When Pb5S2SeTe2 [I4mm] (under biaxial strain of +1.6% in the (110) plane) is calculated with MACE-MPA-0 (machine-learned potential), the elastic strain energy is 3.699 meV/atom and the mean in-plane normal stress in the tension-positive convention is 1.106 GPa. We ran HSE12 on Pb4S3Se [Cmmm] and found that its calculated smallest direct gap is 0.966 eV. When Al6As3GaP4 [R3m] (under biaxial strain of -0.8% in the (0001) plane) is calculated with r2SCAN, the harmonic average of the effective mass of holes over crystal directions is 0.318 m_e, the elastic strain energy is 1.700 meV/atom and the mean in-plane normal stress in the tension-positive convention is -1.576 GPa. We ran HSE06 on EuCuSF [P4/nmm] (+2% uniaxial strain along [001]) and found that its largest on-site spin moment is 6.708 Bohr magnetons. When O6PtSrTe [P312] is calculated with r2SCAN, the unit-cell parameter a is 5.237 angstrom, the unit-cell parameter c is 5.406 angstrom, the calculated density is 6.548 g/cc and the nearest-neighbor distance averaged over all atoms is 2.016 angstrom. When Ge2TiV [Pmm2] is calculated with PET-OMAD-S (machine-learned potential), the isotropic shear modulus μ (Hill approximation) is 57.02 GPa, the Young's modulus E in the Hill approximation is 151.0 GPa, the νH is 0.324, the polycrystalline longitudinal elastic wave velocity vl is 5.650 km/s, the vt (polycrystal) is 2.880 km/s and the Debye characteristic temperature from elastic data is 391.9 K. We ran TASK on BaIn2O4 [I4/mmm] (at the lattice parameters of SrIn2O4) and found that its harmonic average of the effective mass of holes over crystal directions is 1.420 m_e. We ran HSE12 on CsRb3Gd4O8 [R-3m] and found that its volume is 18.1 Å3/atom. When COSe [R3m] is calculated with LC-ωPBE, the calculated smallest direct gap is 10.79 eV. We ran HISS on Ni6ZnZr [P-6m2] (at the lattice parameters of TiNi6Zn) and found that its calculated E_gap is 0.00 eV. We ran AM05 on La2PdAs2 [P63/mmc] (at 0.5 GPa) and found that its calculated E_gap is 0.00 eV. When C2H6N10S2 [P-1] (at 6 GPa) is calculated with rVV10, the volume is 8.9 Å3/atom. When Co4Pd5 [I4/mmm] is calculated with SevenNet-0 (machine-learned potential), the volume is 13.8 Å3/atom. When BaSrO4 [C2/m] (at 12 GPa) is calculated with r2SCAN, the calculated smallest direct gap is 3.057 eV. When Co10NiPtAl4 [Imm2] (-1.5% uniaxial strain along [100]) is calculated with SevenNet-0 (machine-learned potential), the volume is 11.6 Å3/atom. When Ca2Ge3Pd4Sc [P-4m2] is calculated with r2SCAN, the unit-cell parameter a is 4.218 angstrom, the unit-cell parameter c is 10.85 angstrom, the calculated density is 6.609 g/cc and the nearest-neighbor distance averaged over all atoms is 2.652 angstrom.